Calculated properties

Compound & Symmetry & System & Method & Remark & Result \\
\hline
alpha-alumina & - & fluorine atom occupying an oxygen lattice site neighboring a hydrogen interstitial defect (F(O)–Hᵢ), net spin 1 μB at charge +3 and 0 μB at charge +2, in a metastable form at charge +3 & HISS & the pair isn't bound at some charges; such values missed their lab check & Franck–Condon shift dFC in charge state +3, from the geometry of charge state +2 1.58 eV; S (q = +3, from the q = +2 geometry) 23; effective phonon energy ħΩ in charge state +3, along the +3/+2 configuration coordinate 60 meV; Franck–Condon shift dFC in charge state +2, from the geometry of charge state +3 1.74 eV; S (q = +2, from the q = +3 geometry) 24; effective phonon energy ħΩ in charge state +2, along the +3/+2 configuration coordinate 65 meV \\
Si(100)-(2×1):H with one H per dimer atom & - & etch step (*Si)SiI3 → *SiI + SiI2(g) (SiI2 leaving; once the site has reacted with 2 HI), 1.18 nm² cell & rev-vdW-DF2//r2SCAN+rVV10 & r2SCAN+rVV10 missed its lab check on barriers & reaction barrier 1.03 eV; effective barrier (largest energy rise from an earlier to a later state along the pathway, including desorption) 1.37 eV \\
amorphous gallium-zinc oxide (1:1 Ga:Zn) & - & Zn atom (bonded to 4 O; 2.79 Å from the defect) at interstitial H (charge +1; as a hydroxyl; nearest metals Ga at 2.4 Å, Ga at 2.5 Å, Zn at 2.8 Å, Zn at 2.8 Å and Ga at 3.0 Å) & HSE06 on r2SCAN geometries & such values missed their lab check; a learned potential made the glass & ⁶⁷Zn quadrupole coupling C_Q (eQV_zz/h) 24.0 MHz \\
missing oxygen atom in amorphous Sn-Zn oxide with an Sn-to-Zn atomic ratio of 1:2 & - & - & HSE06 (relaxed in HSE06) & a learned potential made the glass; not checked against measurements & site-to-site spread (SD) of the lowest single-jump vacancy barrier, q = +2 0.35 eV \\
step H₂* + O* → OH* + H* on Ru(101̄5) with a preadsorbed O coverage of 8.9 nm⁻² & - & 1.35 nm² cell & harmonic transition-state theory on optB88-vdW//rev-vdW-DF2 & the same calculation in rev-vdW-DF2 missed its lab check on clean surfaces' barriers; the layer rearranges into a higher form than its reference, and a lower one may exist; the search may have missed a lower arrangement of the layer & base-10 logarithm of the per-site forward rate constant in s⁻¹ at 200 °C and unit coverages 6.9; base-10 logarithm of the per-site forward rate constant in s⁻¹ at 300 °C and unit coverages 7.8; base-10 logarithm of the per-site forward rate constant in s⁻¹ at 400 °C and unit coverages 8.4 \\
tetragonal niobium trialuminide & I4/mmm, No. 139 & phosphorus diffusing interstitially, at the highest saddle for diffusion within the (001) plane, P next to 5 Al and 2 Nb, host Al displaced off the lattice sites & DFT-r2SCAN & - & vibrational quantum of P for the lower of two modes orthogonal to the reaction coordinate (rigid host) 28 meV; energy ħω of the higher of the two P modes transverse to the diffusion path (frozen lattice) 59 meV \\
Mg_1 on Rh(111) & - & unreacted with the surface & r2SCAN+rVV10 & this method missed its lab check; the slab's magnetism may be an artefact & energy released on adsorbing a free atom from vacuum (positive if exothermic) 2.83 eV \\
wurtzite AlN & P63mc & C on N's site next to Hf on Al's site, charge -1, spin 1/2, about Cs symmetry, nucleus: Al with 4 N at 1.85 to 1.91 Å, 5.29 Å from the atom with the most spin & DD-PBE0 on HSE06 geometries & the isotropic part lacks core polarization & isotropic ²⁷Al HFCC 32.8 MHz; ²⁷Al anisotropic hyperfine constant b (A∥ = a + 2b) 1.58 MHz \\
α-cristobalite SiO2(101) with 4.9 single silanols per nm² & - & gain peak (mostly the O-H stretch of hydrogen-bonded OH bonded to Si) in the infrared difference spectrum (after less before, reacting groups only, field normal to the surface, 20 cm-1 line width) of the step O-Ru(C5H5)* + H2O + H2O → O-Ru(OH)* + CpH + H2O (earlier: RuCp2 binds at O-H and loses Cp as CpH), 1.6 nm² cell & r2SCAN+rVV10 & such values missed their lab check in r2SCAN+rVV10; the product may have lower forms & harm. freq. 3307 cm⁻¹ \\
Ir(111) (clean) & - & band of the antisymmetric N-C stretch of CH3 bonded to N (mixed with the rock of CH3 bonded to N; the lower in wavenumber of 2 such; one mode per cell) at the reacting site before the step SiMe3* → SiMe2* + Me* (earlier: SiMe3(NMe2) dissociates at its bond to NMe2), 1.0 nm² cell & rev-vdW-DF2 & such values missed their lab check in r2SCAN+rVV10 & harm. freq. 981 cm⁻¹ \\
gaseous TeOF4 & - & name: tetrafluorooxotellurium & binary-encounter-Bethe (BEB) theory on G0W0 levels//ωB97X-D3(BJ) & not checked against measurements & total electron-impact ionization cross section at 200 eV 8.46 Å²; total electron-impact ionization cross section at 500 eV 5.55 Å²; total electron-impact ionization cross section at 1000 eV 3.53 Å² \\
freestanding (001)-oriented film of TiO₂ in the α-PbO₂ structure (Pbcn, 6 cation layers thick) & - & indexed on a 4.5 × 5.5 × 4.9 Å cell, 2×1 cell, with 2 HF taken up on each face per 50 Å² cell & one-shot HSE06 on r2SCAN+rVV10 orbitals and geometries & not checked against measurements; sensitive to the arrangement of H & ionization energy shift with respect to the bare film (referenced to the bulk band edge, average of both faces) 0.58 eV \\
SiH₃F on ZrSi₂(021) (axes c < a < b), Si termination & - & - & rev-vdW-DF2 & this method missed its lab check & ΔE_ads (negative for stable adsorption) -0.49 eV; E_f [HF(g)/SiH₄(g)/H₂(g) reference] -1.59 eV \\
aluminum-doped InSb (F-43m) with a dopant concentration of 4.5×10²⁰ atoms/cm³ (3.12% of the indium replaced) & - & periodic array of neutral dopants, at the undoped r2SCAN+rVV10 lattice, no spin-orbit coupling & DFT-r2SCAN & not checked against measurements & dopant-induced VB edge shift (host-core reference) -0.017 eV; unfolded spectral weight of the valence band maximum 99 %; Al contribution to the valence band maximum 0.2 %; doping-induced conduction band edge shift (aligned at the host cores) 0.007 eV; unfolded spectral weight of the conduction band minimum 100 %; Al contribution to the conduction band minimum 1.0 % \\
H₂O₂/NH₃ oxidation of the Ge-Ge bond in Ge(GeH₃)₃-GeH₃, a cluster model of germanium, in water & - & 3 further explicit waters, etchant at 1 mol/L, its parts already together, one-step oxidation & ωB97M-V/SMD//B3LYP-D4 & this method missed its lab check; probably too high, as this functional overestimates saddles with a long O-O bond; ωB97M-V's barriers for Ge and SiGe are far above those from measured etch rates & electronic part (gas phase) of the Gibbs activation barrier at 25 °C 106.8 kJ/mol; continuum solvation component of the Gibbs free energy barrier at 25 °C -30.5 kJ/mol; zero-point energy contribution to the Gibbs free energy of activation at 25 °C 4.8 kJ/mol; thermal enthalpy contribution to the Gibbs free energy of activation at 25 °C 0.4 kJ/mol; entropic contribution (−TΔS‡) to the Gibbs free energy of activation at 25 °C 58.6 kJ/mol \\
amorphous oxide with a metal composition of In:Ga:Zn = 1:1:4 & - & O atom (bonded to 1 In and 2 Zn; to 2 In and 2 Zn without the defect; 2.76 Å from the defect) at interstitial H (charge +1; as a hydroxyl; nearest metals Zn at 2.4 Å, In at 2.5 Å, Zn at 2.5 Å, In at 2.6 Å and Zn at 2.7 Å) & DFT-r2SCAN & such values missed their lab check; a learned potential made the glass; includes a lasting rearrangement of the glass & nuclear quadrupole coupling constant C_Q of ¹⁷O 2.55 MHz; asymmetry parameter of the nuclear quadrupole interaction 0.21 \\
Ge vacancy near the SiO₂ interface with fully relaxed (001)-oriented Si₀.₂₅Ge₀.₇₅ & - & 6.1 Å into the Si0.25Ge0.75 from interface 2, at a site bonded to 3 Ge + 1 Si, Fermi level at the VBM of Si0.25Ge0.75, against Ge & DFT-r2SCAN & one site in one model; not converged with the cell's size; not checked against measurements & ΔHf (q = +1) 3.63 eV \\
protonolysis channel of the gas-phase MoF₅ + (CH₃)₃CNH₂ reaction leading to Mo((CH₃)₃CNH)F₄ + HF & - & - & ωB97X-D3(BJ) & - & new Mo–N bond length in the first product 1.85 Å; Mayer bond order between the newly bonded Mo and N atoms in the first product 1.36; net atomic charge of Mo in the first product by Hirshfeld partitioning 0.96 e; r_H–F (new bond in product 2) 0.93 Å; Mayer bond order between the newly bonded H and F atoms in the second product 0.97 \\
AlH(N(CH₃)₂)2* on Al/Ru-terminated RuAl(110) & - & - & rev-vdW-DF2 & - & d(Al_ads–Ru_surf), shortest 2.50 Å; minimum Al(ads)-Al(surf) bond distance 2.66 Å; d(N_ads–Ru_surf), shortest 2.33 Å; d(H_ads–Ru_surf), shortest 1.74 Å; maximum Al–N bond distance in the adsorbate 1.89 Å; maximum C–N bond distance in the adsorbate 1.47 Å \\
cubic ScAl & Pm3̄m, No. 221 & gallium atom occupying a scandium lattice site (Ga(Sc)), rich limits set by the pure elements or spontaneous vacancies, ignoring other compounds & RPBE on r2SCAN geometries & not checked against measurements & Ga impurity formation energy in the Sc-rich limit, referenced to bulk Ga 0.98 eV; Ga impurity formation energy in the Al-rich limit, referenced to bulk Ga 0.12 eV \\
monoclinic Al₇BN₈ & Cm, No. 8 & cadmium atom occupying a boron lattice site (Cd(B)), an ordered alloy & r2SCAN with HSE06 band edges & this method missed its lab check on levels & ZPL (e⁻ capture at q = 0) 4.07 eV; lattice relaxation energy for electron capture by the 0 charge state 0.45 eV; average vibrational quantum for electron capture by a centre of charge 0 84 meV; Huang–Rhys factor (lower bound) for electron capture in the 0 charge state 5.3; classical NMP barrier (e⁻ capture, initial charge state 0) 7.32 eV; PL FWHM (300 K, electron capture, initial charge 0) 0.48 eV \\
Co(CO)₄(ads) on (Al,Co)-terminated CoAl(110) with H preadsorbed at 4.4 nm⁻² & - & 0.91 nm² cell & rev-vdW-DF2 & it may split as it lands & minimum Co(ads)-Co(surf) bond distance 2.48 Å; d(Co_ads–Al_surf), shortest 2.63 Å; d(C_ads–Co_surf), shortest 1.82 Å; maximum Co–C bond distance in the adsorbate 2.01 Å; maximum C–O bond distance in the adsorbate 1.18 Å \\
Ge(100)-(2×1) with every dimer capped by one OH and one H, the OH groups aligned on one side of the row & - & C atom (in C2H5Zn; bonded to 2 H, C and Zn) of the adsorbed product of the step O-H* + ZnEt2 → O-ZnEt* + C2H6, coverage 0.78 per nm² & PBEsol ΔSCF on r2SCAN+rVV10 geometries & not checked against measurements; the product may have lower forms & C 1s XPS binding-energy shift relative to C bonded to 2 H, C and Zn in gas-phase DEZn -1.04 eV \\
O-doped Si (Fd-3m, 3.12 at.% substitutional O, 1.5×10²¹ cm⁻³) & - & periodic array of neutral dopants, at the undoped r2SCAN lattice, site symmetry mm2, no spin-orbit coupling & HSE06 on r2SCAN geometries & not checked against measurements; the host is distorted throughout the cell & dopant-induced VB edge shift (host-core reference) -0.131 eV; unfolded spectral weight of the valence band maximum 72 %; O contribution to the valence band maximum 1.8 %; doping-induced conduction band edge shift (aligned at the host cores) 0.042 eV; unfolded spectral weight of the conduction band minimum 90 %; O contribution to the conduction band minimum 1.6 % \\
NiAl & Pm-3m & in shear on (001) along [100], other stresses relaxed & DFT-r2SCAN & not checked against measurements; approximate; only a few wavevectors were tested & ideal strength (true stress, limited by phonon instability) 20.1 GPa; engineering shear strain γ at first instability 18.1 % \\
cubic gallium antimonide & F4̄3m, No. 216 & in tension along [100], other stresses relaxed & DFT-r2SCAN & - & [010] lateral strain at a longitudinal tensile strain of 1% -0.3 %; [010] lateral strain at a longitudinal tensile strain of 2.5% -0.7 %; [010] lateral strain at a longitudinal tensile strain of 5% -1.3 %; [010] lateral strain at a longitudinal tensile strain of 7.5% -1.9 %; [010] lateral strain at a longitudinal tensile strain of 10% -2.4 %; [010] lateral strain at a longitudinal tensile strain of 12.5% -2.8 % \\
amorphous oxide with a metal composition of In:Ga:Zn = 2:3:1 & - & O atom (bonded to 1 In and 2 Ga; 3.31 Å from the defect) at an O vacancy holding one H (charge -1; as H on metal; the missing O was bonded to 2 In, 1 Ga and 1 Zn; nearest metals In at 1.7 Å, Zn at 2.2 Å, Ga at 2.3 Å, In at 3.1 Å and Ga at 3.4 Å) & HSE06 on r2SCAN geometries & such values missed their lab check; a learned potential made the glass; it may ionize in a larger cell; metals trap two of the electrons, and in HSE06 such forms are almost never as stable as charge +1 & nuclear quadrupole coupling constant C_Q of ¹⁷O 6.07 MHz \\
clean MgO(100) & - & reaction WF6 → WF5* + F* (dissociative adsorption), 1.41 nm² cell & RPBE//r2SCAN+rVV10 & r2SCAN+rVV10 missed its lab check on barriers & activation barrier from the adsorbed state 0.82 eV; ETS relative to separated reactants 0.19 eV; activation energy of the reverse reaction 1.97 eV \\
amorphous oxide with a metal composition of In:Ga:Zn = 1:1:2 & - & In atom (bonded to 5 O; to 6 O without the defect; 3.88 Å from the defect) at an O vacancy with one H 4.8 Å away (charge -1; as H on metal; the missing O was bonded to 1 In and 2 Zn; the metals nearest to the vacant site are In at 1.4 Å, Zn at 2.0 Å, Zn at 2.5 Å, Zn at 3.1 Å and Zn at 3.3 Å) & DFT-r2SCAN & not checked against measurements; a learned potential made the glass; metals trap two of the electrons, and in HSE06 such forms are almost never as stable as charge +1; without the cell's charged background, about 0.2 eV higher per unit of positive charge; with the core hole its sign may differ & initial-state In 1s core-level binding energy shift relative to the In average in the defect-free film 0.28 eV; defect-induced initial-state shift in the In 1s binding energy of the same atom -0.20 eV \\
amorphous indium-zinc oxide (1:2 In:Zn) & - & Zn atom (bonded to 5 O; 3.84 Å from the defect) at an O vacancy (charge 0; the missing O was bonded to 2 In and 2 Zn; nearest metals Zn at 1.7 Å, In at 2.1 Å, In at 2.1 Å, Zn at 2.7 Å and Zn at 3.3 Å) & HSE06 on r2SCAN geometries & such values missed their lab check; a learned potential made the glass; it may ionize in a larger cell & ⁶⁷Zn quadrupole coupling C_Q (eQV_zz/h) 25.4 MHz \\
4H-silicon carbide & - & gallium atom occupying a silicon lattice site neighboring a phosphorus atom occupying a carbon lattice site (Ga(Si)–P(C)), 4H polytype, charge 0, on the C site with 4 Si at 1.89 Å and the Si site with 4 C at 1.89 to 1.90 Å, atom: P with 3 Si at 2.12 to 2.13 Å and 1 Ga at 2.20 Å, part of the defect & r2SCAN ΔSCF & such values missed their lab check, which had only other elements & P 2p core-level shift with respect to P_Si in the +1 charge state -3.85 eV; P 2p initial-state CLS vs. P_Si (q = +1) -3.74 eV; core-hole screening contribution to the P 2p binding-energy shift with respect to substitutional P_Si with charge +1 -0.11 eV \\
β-Si₃N₄(0001) functionalized with 6.0 NH₂ and 6.0 NH per square nanometer & - & reaction N-H* + ScCp3 → N-Sc(C5H5)2* + CpH (first ligand exchange), 1.50 nm² cell & rev-vdW-DF2//r2SCAN+rVV10 & r2SCAN+rVV10 missed its lab check on barriers & Ea (from the adsorbed state) 1.44 eV; TS energy relative to isolated reactants 0.61 eV; reverse energy barrier from the product state before desorption 0.82 eV; effective barrier with desorption included (largest climb from any state to a later one along the reaction path) 1.44 eV \\